Computed values

Formula & Symmetry & Case & measured & Method & Remark & Result \\
\hline
orthorhombic Si$_{3}$GeSn$_{2}$ & Imm2, No. 44 & - & - & DFT-PBEsol & without LO-TO splitting & highest zone-center phonon 426 cm⁻¹ \\
hexagonal Lu$_{3}$Sc$_{5}$Te & P$\bar{6}$2m, No. 189 & - & - & SevenNet-0 (machine-learned potential) & - & bulk modulus 59 GPa \\
Fe₈SeSTe₆ & Amm2 & - & - & PET-OMat-S (machine-learned potential) & - & elastic Debye temperature 200.8 K \\
LiAlSi2O6 & C2/c & - & formation enthalpy -3047 kJ/mol, or -3.1576 eV/atom (α-spodumene, 298 K) & DFT-PBEsol & - & formation energy -2.9 eV per atom \\
rhombohedral Li$_{4}$CdP$_{2}$(11$\bar{2}$0) surface & R$\bar{3}$m, No. 166 & slab thickness = 10.9 Å & - & PBE+D3(BJ) & - & electron affinity 3.4 eV \\
hexagonal CoSe & P6$_{3}$/mmc, No. 194 & - & - & DFT-PBEsol & doubtful & mean Fermi velocity 3.239 10⁵ m/s \\
GeSi2N4 & Pm & neutral Ge vacancy (site 2 of 2), 28-atom cell, from the pure elements & - & PBEsol+D3 & doubtful: it includes the strain energy of another functional's geometry & formation energy 9.0 eV \\
hexagonal BaS(11$\bar{2}$0) surface & P6$_{3}$/mmc, No. 194 & slab thickness = 4.4 Å & BaS (cubic, Fm-3m): ionisation energy 4.9 eV (298 K, photoelectric threshold) & WC & - & ionization energy 4.4 eV \\